Relaxed structures from a DFT study of interstitial H near the interface of HfO2/SiO2 on Si(001)

They can include metastable forms and reference structures, such as a clean host or a free molecule. Learned potentials proposed many of the starting structures, and made any amorphous part.

A periodic cell (H5Hf33O130Si122, charge +1), relaxed in r2SCAN:
290
Lattice="10.8885 0 0 0 10.8885 0 1.0762 -0.3654 37.9438" pbc="T T T"
O 2.849 2.731 0.105
O 8.321 8.103 0.162
Si 4.025 3.858 0.278
Si 9.45 9.273 0.258
Si 1.594 1.731 0.414
Si 2.003 7.061 0.4
Si 4.104 9.389 0.408
Si 7.207 6.964 0.488
Si 7.51 1.803 0.556
Si 9.183 3.581 0.588
Si 0.237 8.161 1.543
Si 2.832 0.053 1.607
Si 5.672 2.785 1.638
Si 8.477 0.024 1.706
Si 3.031 5.464 1.722
Si 5.637 8.194 1.727
Si 0.103 2.77 1.84
Si 8.316 5.385 1.79
Si 4.274 1.383 2.968
Si 9.786 6.798 2.994
Si 1.533 9.539 2.996
Si 7.033 9.573 3.038
Si 6.929 4.105 3.148
Si 1.56 4.159 3.066
Si 4.351 6.807 3.123
Si 9.786 1.298 3.182
Si 5.632 0.031 4.376
Si 2.932 2.742 4.37
Si 8.352 2.709 4.431
Si 0.218 5.495 4.436
Si 2.917 8.193 4.379
Si 8.405 8.171 4.363
Si 0.26 -0.043 4.487
Si 5.653 5.47 4.527
Si 1.611 1.378 5.784
Si 6.985 1.366 5.775
Si 4.256 4.085 5.795
Si 9.736 4.095 5.768
Si 1.574 6.85 5.777
Si 7.063 6.84 5.8
Si 4.288 9.547 5.758
Si 9.739 9.503 5.788
Si 8.367 0.002 7.109
Si 0.219 2.735 7.127
Si 5.642 2.734 7.131
Si 2.917 5.477 7.13
Si 5.667 8.196 7.133
Si 2.956 0.023 7.155
Si 8.399 5.455 7.159
Si 0.211 8.165 7.157
Si 4.321 1.385 8.519
Si 9.722 1.366 8.472
Si 1.568 4.121 8.488
Si 7.004 4.088 8.493
Si 4.3 6.814 8.489
Si 9.751 6.813 8.533
Si 1.575 9.534 8.495
Si 7.033 9.552 8.501
Si 11.063 -0.015 9.827
Si 8.354 2.713 9.848
Si 2.963 2.79 9.833
Si 5.7 0.031 9.866
Si 5.655 5.452 9.859
Si 11.106 5.45 9.882
Si 2.957 8.186 9.854
Si 8.375 8.184 9.875
Si 1.571 1.385 11.071
Si 9.691 4.091 11.192
Si 1.592 6.828 11.218
Si 6.997 6.822 11.222
Si 4.36 9.542 11.196
Si 7.035 1.365 11.285
Si 4.325 4.111 11.271
Si 9.714 9.543 11.267
Si 2.975 0.092 12.403
Si 11.07 2.663 12.429
Si 2.974 5.522 12.605
Si 8.35 5.469 12.574
Si 5.688 8.189 12.632
Si 11.119 8.182 12.581
Si 8.339 -0.031 12.697
Si 5.687 2.736 12.657
Si 1.537 4.047 13.71
Si 1.678 9.615 13.753
Si 4.29 1.318 13.933
Si 9.798 1.333 13.928
Si 9.742 6.822 13.935
Si 7.025 4.128 14.028
Si 4.263 6.925 14.05
Si 7.01 9.491 14.157
Si 2.634 2.524 15.063
Si 10.949 5.19 15.074
Si 0.57 0.196 15.169
Si 8.744 2.979 15.186
Si 3.291 8.78 15.225
Si 5.104 10.408 15.246
Si 5.864 5.773 15.309
Si 8.247 7.856 15.46
O 1.58 1.401 15.626
O 9.857 4.092 15.695
O 7.069 6.773 15.78
H 0.853 5.817 16.157
O 3.07 3.349 16.401
O 8.191 2.199 16.518
H 5.376 -0.047 16.648
O 11.208 10.26 16.575
O 5.125 5.409 16.72
O 2.503 8.66 16.698
O 8.917 8.115 16.954
Si 1.294 9.37 17.536
Si 2.599 3.398 17.943
O 6.471 3.539 17.912
Si 7.868 2.727 18.007
O 10.035 5.929 17.992
O 1.073 3.985 18.076
Si 5.316 4.651 18.118
Si 9.798 7.521 18.184
O 11.236 8.258 18.236
O 9.223 3.491 18.519
O 2.692 1.912 18.558
O 3.828 4.226 18.642
Si 10.507 4.508 18.631
O 1.968 10.268 18.709
O 7.482 1.509 18.976
O 5.957 5.575 19.293
Si 2.075 0.781 19.508
O 9.023 7.756 19.631
O 0.575 1.312 19.882
O 6.691 10.09 19.997
O 10.737 4.76 20.211
Si 7.549 0.57 20.266
O 9.141 0.28 20.49
Si 6.382 5.193 20.804
O 2.936 0.612 20.869
Si 10.417 1.062 21.057
O 7.833 4.559 21.117
Si 9.213 8.012 21.217
Hf 6.007 8.805 21.294
O 5.274 4.164 21.438
O 6.37 6.67 21.505
O 10.354 9.002 21.607
O 7.071 1.242 21.653
O 3.244 5.776 21.659
Hf 9.738 4.489 21.81
O 10.051 2.439 21.919
O 4.149 8.254 21.894
O 7.859 8.564 22.049
O 9.358 6.604 22.084
O 1.546 7.726 22.144
O 2.825 3.16 22.167
Si 3.871 4.376 22.177
O 11.114 0.326 22.334
Si 3.008 7.206 22.357
O 5.414 10.279 22.573
Hf 3.13 1.064 22.771
Hf 0.7 9.266 23.117
O 11.302 4.824 23.166
Hf 7.598 6.644 23.299
O 2.598 9.98 23.297
Hf 6.569 0.862 23.527
O 4.886 1.962 23.588
O 1.612 1.846 23.796
O 3.834 4.609 23.843
O 6.477 5.015 23.792
Hf 10.448 1.571 23.951
O 8.412 1.985 24.018
O 8.864 4.874 23.952
O 3.339 7.222 24.04
O 5.888 7.623 24.023
Hf 4.445 9.204 24.107
Hf 1.85 3.856 24.203
Hf 10.419 6.044 24.735
O 11.457 7.848 24.653
O 10.632 10.629 24.726
O 8.725 7.454 24.784
Hf 5.06 5.935 24.933
O 6.212 10.152 24.893
Hf 7.508 3.613 24.991
O 3.705 0.362 25.091
O 10.996 3.095 25.288
O 1.373 5.508 25.49
O 6.565 1.677 25.551
Hf 4.535 2.204 25.734
O 5.594 4.028 25.902
O 2.716 3.072 25.991
Hf 2.142 7.361 25.968
O 3.711 8.785 26.024
O 6.691 6.277 26.308
O 3.764 6.027 26.46
O 8.61 9.765 26.526
O 9.775 5.992 26.61
Hf 6.82 -0.255 26.748
Hf 8.292 7.579 26.776
Hf 10.523 10.44 26.778
O 1.455 0.792 26.869
O 7.989 3.749 26.895
O 1.265 9.125 26.869
Hf 3.018 10.482 26.91
O 9.929 1.466 27.046
Hf 0.919 2.73 27.173
O 4.691 0.884 27.369
O 6.494 8.805 27.55
Hf 6.501 4.899 27.846
O 1.965 6.91 28.054
O 9.957 7.913 28.053
O 7.257 1.117 28.196
O 10.364 3.907 28.218
Hf 3.362 5.465 28.33
Hf 8.852 2.49 28.377
O 4.875 3.631 28.38
O 2.148 3.861 28.474
O 7.989 6.161 28.536
Hf 9.923 5.847 28.764
O 5.187 6.354 28.82
O 2.747 9.708 28.878
O 10.59 10.314 28.865
Hf 11.703 8.497 28.98
Hf 5.584 1.872 29.182
O 0.91 1.823 29.361
O 7.256 3.454 29.395
Hf 5.745 8.302 29.368
O 5.403 10.442 29.654
O 3.721 1.466 29.893
O 11.098 6.889 30.117
Hf 2.323 2.862 30.236
O 9.262 1.891 30.271
O 3.277 5.192 30.439
O 7.334 8.151 30.377
Hf 3.611 10.327 30.52
Hf 10.844 0.449 30.589
O 9.468 4.703 30.738
H 4.209 5.271 30.701
O 4.382 8.427 30.882
O 11.755 9.349 30.89
O 5.775 2.549 31.224
Hf 7.882 3.24 31.388
O 1.052 3.866 31.516
O 1.888 0.881 31.611
Si 10.523 4.553 31.939
Si 7.657 8.38 31.944
O 3.411 3.358 32.12
O 7.024 4.925 32.071
O 9.127 7.831 32.196
Hf 11.115 7.871 32.163
O 9.809 0.059 32.259
O 2.357 7.181 32.271
O 7.394 9.929 32.298
Si 4.778 2.592 32.522
O 7.741 1.683 32.582
Hf 2.439 5.184 32.569
O 11.164 5.826 32.694
O 3.16 9.819 32.669
O 4.227 1.088 32.847
O 6.446 7.572 32.773
Si 8.338 0.226 32.91
O 4.678 5.916 32.932
Si 2.708 0.46 32.987
O 9.777 3.55 33.013
Hf 4.027 7.945 32.963
Si 6.337 5.917 33.114
O 5.403 3.305 33.843
O 11.158 8.727 33.932
O 1.905 0.744 34.318
O 8.199 0.054 34.528
O 2.394 5.194 34.48
O 7.154 5.816 34.513
Si 9.966 3.416 34.696
O 3.392 7.604 34.81
O 11.493 2.861 35.03
O 8.759 2.491 35.193
O 9.614 4.896 35.224
O 9.229 7.452 35.222
O 3.457 2.525 35.302
Si 1.933 1.931 35.444
Si 5.083 2.792 35.384
Si 10.712 8.149 35.372
O 6.17 1.567 35.515
Si 8.467 6.041 35.471
Si 2.412 6.474 35.49
Si 7.781 1.235 35.553
O 11.793 6.998 35.731
O 5.411 3.814 36.605
O 10.77 9.239 36.595
O 1.844 1.255 36.906
O 2.842 5.899 36.933
O 8.156 0.792 37.043
O 7.869 5.965 36.971
H 5.823 9.591 37.133
H 10.726 3.631 37.191
O 4.095 7.889 37.87

A periodic cell (H5Hf33O130Si122, net moment 1 μB), relaxed in r2SCAN:
290
Lattice="10.8885 0 0 0 10.8885 0 1.0762 -0.3654 37.9438" pbc="T T T"
O 2.88 2.718 0.202
O 8.342 8.096 0.241
Si 9.492 9.243 0.232
Si 4.067 3.835 0.276
Si 1.617 1.714 0.415
Si 2.029 7.014 0.353
Si 4.13 9.364 0.404
Si 7.547 1.767 0.519
Si 7.226 6.944 0.484
Si 9.216 3.56 0.586
Si 0.27 8.121 1.539
Si 2.855 0.028 1.615
Si 5.713 2.748 1.642
Si 8.513 0 1.702
Si 3.056 5.441 1.724
Si 5.658 8.174 1.742
Si 8.336 5.355 1.796
Si 0.12 2.744 1.86
Si 4.301 1.356 2.965
Si 9.809 6.772 2.987
Si 1.552 9.508 2.991
Si 7.061 9.555 3.032
Si 1.586 4.137 3.063
Si 4.363 6.787 3.124
Si 9.8 1.274 3.19
Si 6.951 4.075 3.151
Si 5.655 0.006 4.384
Si 2.953 2.715 4.377
Si 8.369 2.684 4.45
Si 0.235 5.467 4.443
Si 8.426 8.144 4.368
Si 2.931 8.17 4.393
Si 5.664 5.442 4.531
Si 0.275 10.813 4.493
Si 6.999 1.341 5.786
Si 1.624 1.35 5.784
Si 4.27 4.061 5.801
Si 9.753 4.071 5.777
Si 1.586 6.823 5.784
Si 7.075 6.813 5.799
Si 4.306 9.525 5.762
Si 9.753 9.476 5.794
Si 8.379 -0.027 7.124
Si 0.232 2.705 7.141
Si 5.652 2.71 7.148
Si 2.926 5.448 7.144
Si 5.679 8.168 7.144
Si 2.968 -0.003 7.167
Si 8.408 5.429 7.17
Si 0.22 8.137 7.172
Si 9.731 1.34 8.483
Si 4.325 1.362 8.53
Si 1.575 4.093 8.5
Si 7.013 4.063 8.504
Si 4.309 6.789 8.497
Si 9.755 6.788 8.543
Si 1.584 9.509 8.503
Si 7.04 9.524 8.511
Si 11.069 -0.042 9.846
Si 5.703 0.006 9.881
Si 8.359 2.685 9.867
Si 2.964 2.763 9.857
Si 5.66 5.426 9.877
Si 11.107 5.421 9.899
Si 2.961 8.16 9.869
Si 8.378 8.155 9.895
Si 1.569 1.358 11.092
Si 9.692 4.064 11.21
Si 1.593 6.802 11.227
Si 6.997 6.796 11.239
Si 4.36 9.519 11.207
Si 7.035 1.339 11.3
Si 4.326 4.086 11.288
Si 9.716 9.516 11.282
Si 2.971 0.063 12.433
Si 11.066 2.633 12.462
Si 8.344 5.436 12.603
Si 2.97 5.499 12.624
Si 11.116 8.149 12.602
Si 5.684 8.169 12.648
Si 8.335 -0.061 12.716
Si 5.685 2.71 12.68
Si 1.534 4.027 13.727
Si 1.67 9.582 13.772
Si 4.286 1.294 13.954
Si 9.784 1.301 13.95
Si 9.737 6.792 13.953
Si 7.013 4.102 14.055
Si 4.25 6.918 14.057
Si 7.004 9.463 14.172
Si 2.626 2.505 15.095
Si 10.946 5.163 15.106
Si 0.555 0.157 15.202
Si 8.723 2.938 15.231
Si 5.836 5.757 15.332
Si 3.279 8.767 15.268
Si 5.106 10.391 15.272
Si 8.245 7.827 15.487
O 1.566 1.371 15.599
O 9.852 4.054 15.677
O 7.059 6.745 15.77
H 0.862 5.792 16.172
O 3.038 3.31 16.43
O 8.165 2.161 16.544
O 11.21 10.235 16.598
H 5.396 -0.061 16.666
O 5.043 5.429 16.706
O 2.499 8.659 16.726
O 8.92 8.106 16.948
Si 1.29 9.36 17.6
O 6.462 3.607 17.801
O 10.018 5.909 17.938
Si 7.816 2.743 18.032
Si 2.561 3.367 17.989
O 1.038 3.971 18.065
Si 5.277 4.667 18.117
Si 9.782 7.493 18.209
O 11.227 8.223 18.234
O 9.195 3.485 18.489
O 2.646 1.885 18.592
O 3.802 4.207 18.635
Si 10.476 4.506 18.651
O 1.962 10.262 18.748
O 7.334 1.581 19.009
O 5.91 5.607 19.257
Si 2.059 0.767 19.603
O 8.984 7.725 19.613
O 11.438 1.272 19.932
O 6.6 10.118 19.967
O 10.698 4.792 20.201
O 9.088 0.296 20.34
Si 7.481 0.576 20.269
Si 6.342 5.253 20.788
O 2.929 0.614 20.935
O 7.785 4.589 21.021
Si 10.314 1.054 21.055
Si 9.187 8.022 21.212
Hf 5.951 8.878 21.345
O 5.246 4.22 21.417
O 6.345 6.734 21.458
O 10.371 8.988 21.501
O 3.211 5.798 21.634
O 7.086 1.204 21.685
Hf 9.661 4.467 21.808
O 4.096 8.277 21.784
O 9.945 2.447 21.853
O 7.846 8.618 22.017
O 9.316 6.62 22.08
O 1.514 7.747 22.122
O 2.846 3.184 22.195
Si 3.866 4.427 22.208
Si 2.981 7.237 22.325
O 10.888 0.298 22.366
O 5.303 10.362 22.587
Hf 3.198 1.101 22.871
O 11.232 4.756 23.094
Hf 0.661 9.294 23.093
Hf 7.531 6.699 23.296
O 2.55 10.003 23.321
Hf 6.518 0.905 23.583
O 4.924 2.067 23.584
O 1.544 1.814 23.698
O 3.793 4.7 23.847
O 6.407 5.107 23.788
O 8.797 4.877 23.876
Hf 10.399 1.553 24.012
O 8.368 2.022 24.024
O 3.307 7.277 24
O 5.827 7.685 23.985
Hf 4.392 9.258 24.144
Hf 1.832 3.827 24.157
Hf 10.378 6.059 24.613
O 11.381 7.882 24.599
O 8.667 7.481 24.742
O 10.644 10.618 24.769
O 6.209 10.164 24.883
Hf 7.442 3.657 24.957
Hf 4.982 6.012 24.991
O 3.743 0.424 25.079
O 11.007 3.075 25.284
O 1.347 5.524 25.293
O 6.533 1.714 25.592
O 2.715 3.038 25.892
O 5.557 4.129 25.863
Hf 2.045 7.333 25.912
O 3.682 8.771 26.002
Hf 4.593 2.301 26.057
O 6.638 6.31 26.321
O 9.758 6.006 26.48
O 8.571 9.761 26.492
O 3.669 6.142 26.559
O 1.456 0.773 26.849
O 7.972 3.747 26.847
Hf 8.279 7.591 26.764
Hf 10.485 10.367 26.823
Hf 6.765 10.611 26.768
O 1.3 9.09 26.88
Hf 3.017 10.472 26.875
O 9.94 1.421 27.051
Hf 0.982 2.715 27.169
O 4.775 0.649 27.404
O 6.475 8.783 27.596
Hf 6.474 4.876 27.834
O 1.353 6.602 27.793
O 5.08 3.168 28.036
O 9.947 8.007 27.956
O 7.36 1.043 28.197
O 10.408 3.914 28.15
Hf 8.879 2.51 28.329
O 2.297 3.861 28.333
O 8.077 6.096 28.448
Hf 3.119 5.769 28.544
Hf 10.075 5.902 28.577
O 5.178 6.259 28.839
O 2.773 9.846 28.854
O 10.691 10.301 28.894
Hf 0.941 8.472 28.958
Hf 5.698 1.683 29.257
O 0.989 1.886 29.34
H 2.819 7.523 29.338
O 7.277 3.438 29.396
Hf 5.713 8.227 29.392
O 5.439 10.437 29.729
O 3.779 1.494 29.934
O 11.044 6.96 30.105
O 9.315 1.872 30.226
Hf 2.43 2.984 30.184
O 2.978 5.074 30.414
O 7.329 8.093 30.374
Hf 3.593 10.352 30.54
Hf 10.946 0.501 30.552
O 9.556 4.612 30.762
O 1.028 9.345 30.885
O 4.457 8.488 30.971
O 5.879 2.482 31.258
Hf 7.96 3.255 31.348
O 1.981 0.845 31.628
O 1.1 3.676 31.643
Si 7.72 8.385 31.914
Si 10.615 4.479 31.952
O 3.527 3.359 32.115
O 7.101 4.918 32.092
Hf 11.188 7.858 32.083
O 9.927 0.07 32.248
O 9.194 7.861 32.184
O 7.493 9.95 32.248
O 2.421 7.197 32.288
Si 4.861 2.577 32.523
Hf 2.539 5.169 32.454
O 7.876 1.713 32.607
O 11.268 5.802 32.606
O 6.548 7.587 32.806
O 3.219 9.824 32.767
Si 8.448 0.235 32.866
O 4.289 1.105 32.944
Si 2.771 0.466 33.015
O 4.756 5.938 32.973
Hf 4.074 7.948 32.971
O 9.84 3.576 33.101
Si 6.403 5.932 33.1
O 5.477 3.296 33.864
O 11.219 8.678 33.922
O 1.942 0.782 34.337
O 2.451 5.166 34.437
O 8.284 0.045 34.504
O 7.204 5.799 34.529
Si 10.025 3.425 34.737
O 3.438 7.598 34.864
O 11.545 2.885 35.136
O 8.841 2.481 35.282
O 9.66 4.884 35.331
O 9.275 7.438 35.272
Si 10.78 8.1 35.338
O 3.526 2.516 35.39
Si 5.151 2.772 35.372
Si 2.459 6.428 35.434
Si 7.853 1.213 35.523
O 6.241 1.553 35.549
Si 1.988 1.95 35.454
Si 8.504 6.029 35.471
O 11.843 6.958 35.771
O 5.471 3.777 36.636
O 10.817 9.194 36.597
O 1.887 1.248 36.928
O 2.882 5.846 36.916
O 8.196 0.732 37.036
O 7.878 5.972 36.986
H 5.853 9.572 37.14
H 10.812 3.652 37.23
O 4.123 7.86 37.903

A periodic cell (H5Hf33O130Si122, net moment 1 μB), relaxed in r2SCAN:
290
Lattice="10.8885 0 0 0 10.8885 0 1.0762 -0.3654 37.9438" pbc="T T T"
O 2.86 2.724 0.116
O 8.32 8.108 0.166
Si 4.032 3.855 0.289
Si 9.458 9.269 0.263
Si 1.6 1.73 0.417
Si 1.984 7.027 0.413
Si 4.086 9.357 0.409
Si 7.205 6.968 0.491
Si 7.509 1.8 0.562
Si 9.184 3.572 0.599
Si 2.826 0.039 1.603
Si 5.674 2.779 1.648
Si 0.232 8.149 1.554
Si 8.478 0.018 1.708
Si 3.03 5.449 1.738
Si 5.632 8.186 1.735
Si 0.105 2.759 1.848
Si 8.31 5.38 1.79
Si 4.271 1.37 2.968
Si 9.778 6.789 3.002
Si 1.529 9.53 3.001
Si 7.03 9.567 3.042
Si 1.558 4.146 3.079
Si 4.346 6.8 3.132
Si 9.783 1.29 3.188
Si 6.927 4.101 3.155
Si 5.628 0.023 4.378
Si 2.929 2.727 4.374
Si 8.349 2.703 4.431
Si 0.212 5.486 4.441
Si 2.912 8.186 4.382
Si 8.399 8.162 4.367
Si 5.647 5.463 4.533
Si 0.255 10.834 4.491
Si 1.607 1.366 5.789
Si 6.982 1.359 5.776
Si 4.252 4.074 5.798
Si 9.731 4.085 5.772
Si 1.569 6.842 5.78
Si 7.058 6.833 5.806
Si 4.284 9.539 5.761
Si 9.734 9.492 5.792
Si 8.361 -0.007 7.106
Si 0.214 2.724 7.127
Si 5.638 2.724 7.131
Si 2.911 5.466 7.128
Si 5.661 8.187 7.133
Si 2.952 0.012 7.157
Si 8.393 5.445 7.159
Si 0.206 8.155 7.158
Si 4.316 1.375 8.52
Si 9.716 1.356 8.471
Si 1.562 4.111 8.488
Si 6.999 4.077 8.494
Si 4.294 6.804 8.488
Si 9.745 6.803 8.534
Si 1.57 9.523 8.496
Si 7.028 9.543 8.5
Si 11.057 -0.025 9.823
Si 8.348 2.702 9.845
Si 2.956 2.78 9.83
Si 5.694 0.021 9.864
Si 5.649 5.442 9.855
Si 11.099 5.439 9.88
Si 2.952 8.175 9.851
Si 8.368 8.174 9.872
Si 1.565 1.374 11.069
Si 9.685 4.078 11.191
Si 1.587 6.816 11.216
Si 6.99 6.812 11.218
Si 4.354 9.531 11.195
Si 7.029 1.354 11.283
Si 4.318 4.101 11.268
Si 9.707 9.532 11.264
Si 2.967 0.08 12.4
Si 11.064 2.65 12.427
Si 2.968 5.511 12.602
Si 8.341 5.457 12.569
Si 5.681 8.178 12.627
Si 11.112 8.171 12.577
Si 8.333 -0.043 12.693
Si 5.679 2.725 12.653
Si 1.532 4.035 13.706
Si 1.669 9.603 13.753
Si 4.282 1.307 13.928
Si 9.791 1.319 13.926
Si 9.735 6.809 13.928
Si 7.015 4.118 14.025
Si 4.254 6.917 14.047
Si 7.005 9.478 14.153
Si 2.627 2.513 15.062
Si 10.942 5.177 15.068
Si 0.562 0.182 15.172
Si 8.734 2.966 15.18
Si 3.282 8.772 15.227
Si 5.097 10.397 15.24
Si 5.852 5.764 15.307
Si 8.243 7.84 15.455
O 1.572 1.39 15.618
O 9.849 4.079 15.684
O 7.062 6.76 15.773
H 0.847 5.803 16.149
O 3.062 3.329 16.403
O 8.179 2.187 16.509
H 5.373 -0.056 16.641
O 11.207 10.253 16.582
O 5.108 5.411 16.717
O 2.498 8.655 16.701
O 8.918 8.097 16.945
Si 1.291 9.364 17.549
Si 2.594 3.375 17.95
O 6.472 3.552 17.887
Si 7.856 2.719 18
O 10.038 5.91 17.979
O 1.067 3.964 18.078
Si 5.307 4.648 18.115
Si 9.793 7.501 18.183
O 11.229 8.245 18.235
O 9.218 3.472 18.506
O 2.695 1.892 18.565
O 3.822 4.212 18.636
Si 10.501 4.491 18.634
O 1.969 10.257 18.721
O 7.44 1.505 18.959
O 5.94 5.57 19.293
Si 2.086 0.767 19.535
O 9.004 7.724 19.618
O 0.586 1.302 19.896
O 6.681 10.064 19.958
Si 7.547 0.538 20.231
O 10.721 4.749 20.209
O 9.147 0.257 20.395
Si 6.374 5.183 20.803
O 2.942 0.605 20.893
Si 10.392 1.04 21.036
O 7.821 4.538 21.093
Si 9.197 7.985 21.209
Hf 5.998 8.798 21.282
O 5.275 4.151 21.442
O 6.364 6.655 21.509
O 7.111 1.192 21.634
O 10.36 8.958 21.568
O 3.25 5.755 21.678
Hf 9.718 4.469 21.813
O 10.017 2.42 21.885
O 4.144 8.236 21.884
O 7.852 8.559 22.033
O 9.328 6.582 22.079
O 1.544 7.704 22.132
O 2.837 3.151 22.183
Si 3.886 4.363 22.206
O 11.024 0.286 22.329
Si 3.006 7.19 22.362
O 5.424 10.261 22.554
Hf 3.153 1.064 22.814
Hf 0.687 9.244 23.1
O 11.279 4.807 23.15
Hf 7.569 6.634 23.311
O 2.575 9.965 23.275
Hf 6.596 0.847 23.515
O 4.959 1.981 23.549
O 1.561 1.824 23.746
O 6.448 5.014 23.828
Hf 10.417 1.555 23.934
O 3.84 4.589 23.87
O 8.393 2.005 24.001
O 8.839 4.874 23.953
O 3.33 7.21 24.039
O 5.871 7.619 24.031
Hf 4.43 9.201 24.093
Hf 1.84 3.825 24.189
O 11.443 7.837 24.632
Hf 10.417 6.038 24.715
O 10.611 10.624 24.732
O 8.715 7.468 24.765
O 6.182 10.156 24.893
O 3.696 0.375 25.011
Hf 7.479 3.616 25.003
Hf 5.024 5.946 24.98
O 10.967 3.086 25.267
O 1.358 5.499 25.468
O 6.575 1.677 25.559
Hf 4.504 2.228 25.67
O 2.672 3.045 25.958
O 5.572 4.049 25.971
Hf 2.128 7.35 25.983
O 3.69 8.794 26.003
O 6.675 6.315 26.322
O 3.735 6.059 26.503
O 8.57 9.808 26.507
O 9.77 6.023 26.601
Hf 6.778 -0.183 26.73
Hf 8.282 7.62 26.744
O 1.235 9.144 26.834
Hf 10.488 10.445 26.772
Hf 3.005 10.519 26.843
O 1.414 0.804 26.867
O 7.974 3.784 26.901
O 9.888 1.476 27.053
Hf 0.9 2.742 27.147
O 4.697 0.87 27.363
O 6.489 8.845 27.547
Hf 6.479 4.946 27.871
O 9.94 7.984 27.999
O 1.9 6.931 28.054
O 7.218 1.139 28.248
O 10.352 3.936 28.216
Hf 8.833 2.526 28.367
O 2.175 3.846 28.359
O 4.835 3.729 28.513
Hf 3.341 5.499 28.459
O 7.993 6.206 28.536
Hf 9.924 5.892 28.73
O 5.187 6.416 28.825
O 2.723 9.716 28.799
Hf 11.693 8.545 28.94
O 10.587 10.357 28.895
Hf 5.549 1.951 29.17
Hf 5.772 8.341 29.319
O 0.933 1.887 29.391
O 7.259 3.51 29.393
O 5.295 10.321 29.807
O 3.691 1.49 29.879
O 11.027 6.997 30.11
Hf 2.353 3.014 30.196
O 9.267 1.923 30.268
O 2.896 5.274 30.396
O 7.326 8.203 30.391
Hf 3.437 10.384 30.475
Hf 10.865 0.53 30.578
O 9.513 4.705 30.744
H 3.538 7.498 30.665
O 4.163 8.234 30.765
O 1.021 9.389 30.873
O 5.831 2.53 31.228
Hf 7.904 3.287 31.379
O 1.954 0.862 31.639
O 1.055 3.743 31.637
Si 7.677 8.449 31.945
O 3.512 3.444 32.033
Si 10.563 4.543 31.951
O 7.033 4.976 32.057
Hf 11.141 7.916 32.129
O 9.15 7.909 32.201
O 9.857 0.093 32.264
O 7.425 10 32.295
O 2.399 7.271 32.365
Si 4.83 2.653 32.515
Hf 2.496 5.221 32.469
O 7.809 1.75 32.611
O 11.229 5.864 32.599
O 3.321 9.864 32.674
O 6.464 7.644 32.782
Si 8.384 0.281 32.912
O 4.262 1.19 32.933
Si 2.788 0.493 33.011
O 4.707 5.998 33.003
O 9.767 3.624 33.059
Si 6.365 5.974 33.102
Hf 4.033 7.972 33.168
O 5.425 3.379 33.849
O 11.193 8.727 33.936
O 1.954 0.744 34.335
O 2.408 5.219 34.434
O 8.237 0.095 34.531
O 7.188 5.857 34.498
Si 9.984 3.452 34.724
O 3.373 7.617 34.943
O 11.506 2.871 35.043
O 8.78 2.53 35.238
O 9.232 7.488 35.225
O 3.47 2.566 35.316
O 9.642 4.932 35.27
Si 1.954 1.949 35.446
Si 5.098 2.832 35.376
Si 10.726 8.157 35.37
O 6.186 1.604 35.497
Si 8.483 6.071 35.476
Si 2.372 6.418 35.511
Si 7.797 1.269 35.555
O 11.766 6.975 35.746
O 5.422 3.829 36.622
O 10.793 9.238 36.603
O 1.859 1.266 36.907
O 8.141 0.801 37.048
O 2.794 5.845 36.96
O 7.859 5.992 36.968
H 5.796 9.553 37.126
H 10.737 3.623 37.206
O 4.085 7.846 37.876
